DFT results

crystal & symmetry & method & lowest ω_opt(Γ) (< 0 if imaginary) [cm-1] \\
\hline
Fe4CoAl5 & P4/mmm & SevenNet-l3i5 (machine-learned potential) & 103.5 \\
CdCo4Pt5 & P4/mmm & PBEsol & 40.42 \\